DFT results

Crystal; Symmetry; Theory; Remark; Result; experimental value
hexagonal Fe7C3; -; r2SCAN + SOC; -; "magnetic anisotropy constant 0.051 MJ/m³; magnetic anisotropy energy 0.0042 meV per magnetic atom"; -
Ni2Rh6Pt; #12; r2SCAN + SOC; -; "magnetic anisotropy constant 3.07 MJ/m³; magnetic anisotropy energy 1.2 meV per magnetic atom; magnetic anisotropy field 19 T; magnetic hardness parameter 4.71; bound on the energy product 35 kJ/m³"; -
In2CrVO6; #146; r2SCAN + SOC; -; "magnetic anisotropy constant -0.17 MJ/m³; magnetic anisotropy energy -0.060 meV per magnetic atom"; -
Eu2Si5N8; Pmn21; r2SCAN + SOC; -; "magnetic anisotropy constant 0.72 MJ/m³; magnetic anisotropy energy 0.41 meV per magnetic atom; magnetic anisotropy field 2.0 T; magnetic hardness parameter 1.06; bound on the energy product 162 kJ/m³"; -
Nb2Fe3Ni; #194; r2SCAN + SOC; -; "magnetic anisotropy constant 1.44 MJ/m³; magnetic anisotropy energy 0.24 meV per magnetic atom"; -
FePd4Au3; P4/mmm; r2SCAN + SOC; -; magnetic anisotropy constant -0.89 MJ/m³; -
Nb2CrB2; P4/mbm; r2SCAN + SOC; -; "magnetic anisotropy constant -0.21 MJ/m³; magnetic anisotropy energy -0.073 meV per magnetic atom"; -
Cs2CrSe2S; #15; r2SCAN + SOC; -; "magnetic anisotropy constant 0.14 MJ/m³; magnetic anisotropy energy 0.18 meV per magnetic atom"; -
SrPdIrO6; P-31c; r2SCAN + SOC; may be wrong, to judge by measurements; "magnetic anisotropy constant 27.1 MJ/m³; magnetic anisotropy energy 21 meV per magnetic atom"; -
NaTl2GdF6; #87; r2SCAN + SOC; -; "magnetic anisotropy constant -0.011 MJ/m³; magnetic anisotropy energy -0.011 meV per magnetic atom"; -
CrRu6Ga5; #65; r2SCAN + SOC; -; "magnetic anisotropy constant 0.22 MJ/m³; magnetic anisotropy energy 0.22 meV per magnetic atom"; -
Ir2FeSi; #123; r2SCAN + SOC; -; "magnetic anisotropy constant 0.54 MJ/m³; magnetic anisotropy energy 0.18 meV per magnetic atom"; -
Co4RhPt; #63; r2SCAN + SOC; -; "magnetic anisotropy constant 0.23 MJ/m³; magnetic anisotropy energy 0.027 meV per magnetic atom; magnetic anisotropy field 0.40 T; magnetic hardness parameter 0.37; bound on the energy product 340 kJ/m³"; -
Sc4CoCu; #123; r2SCAN + SOC; -; "magnetic anisotropy constant -0.058 MJ/m³; magnetic anisotropy energy -0.043 meV per magnetic atom"; -
Rh2NiSb; P4/mmm; r2SCAN + SOC; -; "magnetic anisotropy constant -0.39 MJ/m³; magnetic anisotropy energy -0.14 meV per magnetic atom"; -
Fe2Ni9Ir; #123; r2SCAN + SOC; -; "magnetic anisotropy constant -5.25 MJ/m³; magnetic anisotropy energy -0.40 meV per magnetic atom"; -
Ti3MnAl2; Cmmm; r2SCAN + SOC; -; "magnetic anisotropy constant 0.013 MJ/m³; magnetic anisotropy energy 0.0019 meV per magnetic atom"; -
Ti2CoNi; #123; r2SCAN + SOC; -; "magnetic anisotropy constant -0.073 MJ/m³; magnetic anisotropy energy -0.025 meV per magnetic atom"; -
Fe2Rh; #63; r2SCAN + SOC; -; "magnetic anisotropy constant 0.051 MJ/m³; magnetic anisotropy energy 0.0061 meV per magnetic atom"; -
CrFe2Zn; Cmmm; r2SCAN + SOC; -; "magnetic anisotropy constant 0.068 MJ/m³; magnetic anisotropy energy 0.010 meV per magnetic atom; magnetic anisotropy field 0.15 T; magnetic hardness parameter 0.26; bound on the energy product 117 kJ/m³"; -
titanium(II) telluride; #194; r2SCAN + SOC; -; "magnetic anisotropy constant 0.80 MJ/m³; magnetic anisotropy energy 0.23 meV per magnetic atom"; -
Ni2Rh4IrPt; P4/mmm; r2SCAN + SOC; -; "magnetic anisotropy constant -0.33 MJ/m³; magnetic anisotropy energy -0.11 meV per magnetic atom"; -
BaSr2Fe2N4; Immm; r2SCAN + SOC; -; "magnetic anisotropy constant 0.074 MJ/m³; magnetic anisotropy energy 0.039 meV per magnetic atom"; -
Ni3Pt; #12; r2SCAN + SOC; -; "magnetic anisotropy constant 2.51 MJ/m³; magnetic anisotropy energy 0.25 meV per magnetic atom; magnetic anisotropy field 9.8 T; magnetic hardness parameter 2.76; bound on the energy product 82 kJ/m³"; -
Hg2MnF8; #12; r2SCAN + SOC; -; "magnetic anisotropy constant 0.0052 MJ/m³; magnetic anisotropy energy 0.0048 meV per magnetic atom"; -
MnMoTeO6; #18; r2SCAN + SOC; -; magnetic anisotropy constant 0.017 MJ/m³; -
Mg2MnN3; Cmc21; r2SCAN + SOC; -; "magnetic anisotropy constant 0.087 MJ/m³; magnetic anisotropy energy 0.038 meV per magnetic atom"; -
Li2SrRu2O7; I4/mmm; r2SCAN + SOC; -; "magnetic anisotropy constant -0.39 MJ/m³; magnetic anisotropy energy -0.16 meV per magnetic atom"; -
Cr4Ir5Zn; #123; r2SCAN + SOC; -; "magnetic anisotropy constant -15.6 MJ/m³; magnetic anisotropy energy -3.3 meV per magnetic atom"; -
Ti4VMn5; #123; r2SCAN + SOC; -; "magnetic anisotropy constant 0.0014 MJ/m³; magnetic anisotropy energy 0.0002 meV per magnetic atom"; -
Co3Pt; #47; r2SCAN + SOC; -; "magnetic anisotropy constant 0.051 MJ/m³; magnetic anisotropy energy 0.0052 meV per magnetic atom"; Co3Pt (phase not stated): magnetic anisotropy constant = 2 MJ/m³ (K1)
europium(II) thiocyanate; #15; r2SCAN + SOC; -; "magnetic anisotropy constant 0.071 MJ/m³; magnetic anisotropy energy 0.057 meV per magnetic atom"; -